| Formula | Symmetry | Case | Functional | HSE06 electron effective mass along the lightest direction [m0] | Effective mass m* of electrons along the axis of largest mass from the HSE06 hybrid functional [m0] | Assured electron density-of-states effective mass (HSE06) [m0] | HSE06 conduction-band complexity factor | Assured Fermi surface complexity factor for electrons from HSE06 | Minimum vertical separation between the two lowest conduction bands near the CBM (HSE06) [eV] |
|---|---|---|---|---|---|---|---|---|---|
| chalcopyrite magnesium silicon phosphide | I-42d, tetragonal | carriers: electrons | hybrid DFT (HSE06) | 0.34 | 0.40 | 0.35 | 1 | 1 | 1.2 |
| NbCu2KS4 | Ama2, orthorhombic | carriers: both | hybrid DFT (HSE06) | 1.34 | 33.16 | 3.25 | 2.9 | 2.3 | 0.01 |